First-principles data

Q: What does PBEsol give for Li2SnGeS4 (Cm) (remark: doubtful)?
A: The hole mass (harmonic mean over directions) is 0.784 m_e.

Q: What does TASK give for InBi (P4/mmm) (at p = 2 GPa) (remark: doubtful)?
A: The mean Fermi velocity is 9.738 10⁵ m/s.

Q: What does PBEsol give for Cs2SrZn2S4 (C2/m)?
A: The mean electron mass is 0.28 m_e.

Q: What does PET-OMat-S (machine-learned potential) give for Ti3Ag2 (I4/mmm)?
A: The energy of formation is -0.02 eV/atom.